1. RbMgGaF₆ [No. 74]: r²SCAN hole mass (along a) 3.6 m_e, hole mass (along c) 16 m_e, hole mass (along b) 25 m_e
2. TlAg₂AuF₈ [No. 2]: HSE06 theoretical band gap 2.35 eV
3. Ge₅As₂Te₈ [No. 12]: HSE06 theoretical band gap with spin-orbit coupling 0.00 eV
4. SrSn₂ [No. 164]: r²SCAN mean Bader basin volume (Sr) 21.9 Å³, mean Bader basin volume (Sn) 38.7 Å³
5. Th3MoN6 [Cmc21]: r²SCAN mean Bader basin volume (Th) 18.9 Å³, mean Bader basin volume (Mo) 12.1 Å³, mean Bader basin volume (N) 15.3 Å³
6. Ba6PtO5 [C2/m]: r²SCAN theoretical least direct gap with spin-orbit coupling 2.46 eV
7. AgAsSe2 [R-3m]: r2SCAN + spin-orbit coupling valence spin splitting 0.00 meV, valence spin splitting coefficient α 0.00 eV Å, conduction spin splitting 0.00 meV, conduction spin splitting coefficient α 0.00 eV Å
8. Fe₂NiGe₂ [No. 51]: r²SCAN volume 13.2 Å³/atom
9. Ca₃Ni₄Ga₇ [No. 12]: r²SCAN colour CIELAB (L*) 82, colour CIELAB (a*) 0.00, colour CIELAB (b*) 4, colour CIELAB (C*) 4
10. C₁₅H₁₁NO₂ [No. 4]: r2SCAN+rVV10 nearest neighbours (C–H) 1.08 Å, nearest neighbours (C–O) 1.21 Å, nearest neighbours (C–N) 1.37 Å, nearest neighbours (C–C) 1.38 Å
11. PtPuBr₆ [No. 12]: r2SCAN+rVV10 distance to the next valence band of its spin 0.02 eV
12. KMnAlO₄ [No. 10]: r2SCAN+U hole mass (at 3° from the normal to the bc plane) 2.1 m_e, hole mass (at 3° from c) 4.6 m_e, hole mass (along b) 8.6 m_e
13. Ca3NiAl3Sn2 [P-62m]: r²SCAN quadrupole coupling size (Ni) 13.1 MHz, highest NQR line (Ni) 6.53 MHz, field gradient Vzz (Al) -1.58 ×10²¹ V/m², field gradient's asymmetry (Al) 0.02, quadrupole coupling size (Al) 5.61 MHz, highest NQR line (Al) 1.68 MHz
14. LaPt2AlSi [P4/nmm]: r²SCAN absorption of a small sphere in water (400 to 700 nm) 24 μm²/μm³, absorption of a small sphere in water (700 to 1350 nm) 7.3 μm²/μm³
15. BaNiO₂ [No. 63]: r2SCAN+U distance to the next valence band 0.30 eV
16. Ca₄Cd₃In [No. 139]: r²SCAN plasma frequency 5.28 eV, rms Fermi velocity 7.32 ×10⁵ m/s, resistivity times mean free path 13.5 ×10⁻¹⁶ Ω m², lowest plasma frequency 5.16 eV, highest plasma frequency 5.53 eV, resistivity times mean free path along best axis 12.9 ×10⁻¹⁶ Ω m²
17. Ba6Sr8Ni [R-3]: r²SCAN formation energy 0.00 eV/atom
18. Li₂CaUSe₄ [No. 10]: r²SCAN electrons per atom (filled shells, U 6d) 2.4, electrons per atom (filled shells, U 5f) 2.9, band centre from the valence band top (filled shells, U 5f) -0.91 eV, electrons per atom (filled shells, Se 4p) 4.9, band centre from the valence band top (filled shells, Se 4p) -2.56 eV
19. TlCrGeS₃ [No. 11]: r²SCAN hole mass (along b) 0.31 m_e, hole mass (at 17° from a) 0.59 m_e, hole mass (at 17° from the normal to the ab plane) 2.7 m_e
20. CsLaTe₄ [No. 125]: r2SCAN+rVV10 energy above hull 0.0 meV/atom, cohesive energy 3.72 eV/atom, density 5.53 g/cm³, formation energy with spin-orbit coupling -1.211 eV/atom
21. C₂H₈CdN₄O₈Re₂S₂ [No. 14]: r2SCAN+rVV10 mean Bader basin volume (Cd) 15.8 Å³, mean Bader basin volume (Re) 11.5 Å³, mean Bader basin volume (C) 6.2 Å³, mean Bader basin volume (O) 16.9 Å³, mean Bader basin volume (N) 15.7 Å³, mean Bader basin volume (H) 2.8 Å³
22. Sc3ZrNi4 [R-3m]: r²SCAN states at the Fermi level 0.68 per eV per atom
23. K3LaCe2S6 [C2/m]: HSE06 theoretical least direct gap 3.00 eV
24. Li3SmBi2 [P-3m1]: r²SCAN formation energy -0.83 eV/atom